| compound | symmetry | theory | result |
|---|---|---|---|
| TlAuH₂F₈ | P-1, #2 | hybrid DFT (HSE06) | theoretical minimum direct band gap 2.39 eV; theoretical electronic band gap Eg with SOC included 2.03 eV; theoretical minimum vertical band gap in the presence of SOC 2.29 eV |
| LiNiAlF₆ (lithium nickel aluminum fluoride) | P4₂nm, #102 | hybrid DFT (HSE06) | theoretical minimum direct band gap 6.64 eV |
| InNbO₄ (indium niobate) | C2/m, #12 | hybrid DFT (HSE06) | theoretical minimum direct band gap 5.38 eV; theoretical electronic band gap Eg with SOC included 5.06 eV |
| C₁₆H₈S₃ | Pmn2₁, #31 | hybrid DFT (HSE06) | theoretical minimum direct band gap 3.20 eV; theoretical electronic band gap Eg with SOC included 2.85 eV |
| V₄O₃F₉ | P1, #1 | hybrid DFT (HSE06) | theoretical minimum direct band gap 2.35 eV |
| C16H28N2NiO8 | P-1 | hybrid DFT (HSE06) | theoretical minimum direct band gap 5.07 eV |
| AuInZrTe₃ (gold indium zirconium telluride) | P2₁/m, #11 | r2SCAN+rVV10 | theoretical minimum direct band gap 0.22 eV; theoretical electronic band gap Eg with SOC included 0.06 eV |
| RbIn₂AcBr₆ (rubidium indium actinium bromide) | R3, #146 | r2SCAN+rVV10 | theoretical minimum direct band gap 3.61 eV; theoretical electronic band gap Eg with SOC included 3.37 eV |